We ran GGA-PBE on AgPd3 in Pm-3m (remark: doubtful) and found that its mixing enthalpy (reference states: Ag and Pd, both in space group Fm3̄m) is -17.88 meV/atom. We ran GGA-PBE on a 2D sheet of S3 Ti1 and found that its maximum zone-centre phonon frequency ω_max of the modelled cell is 544.6 cm⁻¹. When Ga2 S1 Se1 in #31 is calculated with GGA-PBE, the formation enthalpy is -0.54 eV atom⁻¹. We ran revTPSS on TiCoGe in P31m and found that its net magnetization is 0.10 Bohr magnetons per atom. When 1T-VTe2 in P-3m1 is calculated with PBE+D3(BJ), the density of states within about 0.2 eV of the Fermi energy is 0.666 states/eV per atom, the Fermi-surface average of v_F is 3.245 10⁵ m/s, the spin polarization near the Fermi level is 3.96 % and the largest single-site spin moment (m_max) is 0.742 μ_B. When C1 Ge3 in #156 is calculated with PET-OMat-S (machine-learned potential), the formation enthalpy is 0.55 eV atom⁻¹. When a (010)-oriented surface of Ge1 Ni1 Ru1 Si1 in #31 (11.0-Å-thick slab) is calculated with r²SCAN, the mean nearest-neighbour distance is 2.354 Å, the height difference between the highest and lowest nuclei in the film is 9.997 Å and the minimum distance between any two atoms is 2.317 Å. We ran GGA-PBE on the Mg(Li) defect (next to 2 Br and 4 Cl) in Br1 Cl1 Li2 in #123 (on 1 of 16 sublattice sites) and found that its ΔE_sub is 2.75 eV.